DFT results

amorphous Si<sub>2</sub>N<sub>2</sub>O with surface coverages of 1.7 nm⁻² for NH<sub>2</sub>, 3.4 nm⁻² for OH and 3.4 nm⁻² for NH, reaction N-H* + GeCl4 → N-GeCl3* + HCl, 1.18 nm² cell by HSE06-D3(BJ)//r2SCAN+rVV10 (remark: r2SCAN+rVV10 missed its lab check on barriers; includes a surface proton's move; its edge-sharing tetrahedra may be unusually reactive; one patch of a glass that a learned potential made; the slab has a lower form) -> activation barrier (from the adsorbed state) 0.71 eV
bare anatase TiO<sub>2</sub> (101) slab, etch step CH3F(g) → CH3 (on 1 O) + F (on 1 Ti) (CH3F breaking its C-F bond), 1.16 nm² cell by ωB97M-V//r2SCAN+rVV10 (remark: not checked against measurements) -> activation barrier (from the adsorbed state) 1.74 eV, transition-state energy (relative to the separated reactants) 1.08 eV, reverse barrier 2.35 eV
Si0.5Ge0.5(100)-(2×1), with one Cl on each dimer atom, etch step (*Ge)GeCl3 + *Ge-Cl → *Ge + *Ge + GeCl4(g) (GeCl4 leaving, with a neighbour's Cl; once the site has reacted with 2 Cl2), at a site where one Ge atom starts bonded to Cl at 2.24, Si at 2.38, Si at 2.38, Si at 2.43 Å, 1.22 nm² cell by rev-vdW-DF2//r2SCAN+rVV10 (remark: r2SCAN+rVV10 missed its lab check on barriers; a lower path may exist; includes the strain of a crowded layer; one random arrangement of the alloy) -> activation barrier (from an intermediate) 0.73 eV, reverse barrier (from the adsorbed products) 0.82 eV
a-Si<sub>3</sub>N<sub>4</sub> surface bearing 4.3 NH<sub>2</sub> groups and 4.3 NH groups per nm², reaction C4H7O2* + H2 → nPrCOOH + H* at a full inhibitor layer of butanoic acid (bound by nPrCOOH + NH2* → C4H7O2* + NH3; 4.3 per nm²), 1.16 nm² cell by r2SCAN+rVV10 (remark: this method missed its lab check on layers' densities and losses; its edge-sharing tetrahedra may be unusually reactive; one patch of a glass that a learned potential made; the slab has a lower form) -> activation barrier (from the adsorbed state) 1.87 eV, transition-state energy (relative to the separated reactants) 1.78 eV, reaction energy (from the separated reactants to the adsorbed products) 0.40 eV, reaction energy (from the separated reactants to the separated products) 1.23 eV, desorption energy of the gaseous product 0.83 eV
pristine amorphous Al<sub>2</sub>O<sub>3</sub>, reaction SiMe3(NMe2) → SiMe3* + NMe2* (dissociative adsorption), 1.11 nm² cell by rev-vdW-DF2//r2SCAN+rVV10 (remark: r2SCAN+rVV10 missed its lab check on barriers; one patch of a glass that a learned potential made) -> activation barrier (from the adsorbed state) 0.41 eV, transition-state energy (relative to the separated reactants) -1.40 eV, reverse barrier 0.64 eV
silanol-terminated alpha-cristobalite SiO<sub>2</sub> (101) surface, 4.9 OH nm⁻², all single silanols, etch step (*CH2)(*O)2SiF + CH3F(g) → (*O)2SiF2 + *CH2(CH3) (CH3F breaking the Si-C back bond; CH2 in place of one of the site's O neighbours), 1.63 nm² cell by ωB97M-V//r2SCAN+rVV10 (remark: r2SCAN+rVV10 missed its lab check on barriers) -> activation barrier (from the adsorbed state) 3.47 eV, transition-state energy (relative to the separated reactants) 3.13 eV
bare TiN(100), reaction RuCp2 → C10H9Ru* + H* (by C-H scission, with the H going to the surface's N; RuCp2 = bis(cyclopentadienyl)ruthenium) at a full inhibitor layer of butylphosphonic acid (bound by BuPO3H2 → PC4H10O3* + ½ H2; 5.6 per nm²), 1.78 nm² cell by r2SCAN+rVV10 (remark: not checked against measurements; a surface atom is drawn up, over an unknown barrier; from a constrained structure, not a true saddle; its electronic state is in doubt) -> activation barrier (from the adsorbed state) 14.73 eV
Si(100)-(2×1):F with one F on each dimer atom, etch step (*Ge)(*Si)SiF2 + HF(g) → (*Si)SiF3 + *GeH (HF breaking the Si-Ge back bond; once the site has reacted with 1 F2; Ge in place of one of the site's Si neighbours), 1.18 nm² cell by r2SCAN+rVV10 (remark: this method missed its lab check on barriers) -> activation barrier (from the adsorbed state) 1.32 eV, transition-state energy (relative to the separated reactants) 0.95 eV, reverse barrier 2.13 eV, overall barrier (largest rise from any state to a later one) 1.32 eV